DFT results

Formula; System; Functional; Remark; Mean internuclear distance r of the bonds taking part in the stretch [Å]
amorphous SiO2 with 4.1 OH per nm²; band of the O-H stretch of hydrogen-bonded OH bonded to Si (one mode per cell) at the reacting site after the step O-H* + O-MoOCl3* → (O)2MoOCl2* + HCl (earlier: MoOCl4 binds at O-H and loses Cl as HCl), 1.5 nm² cell; rev-vdW-DF2; "one small patch, and a learned potential made the glass; the product may have lower forms"; 0.986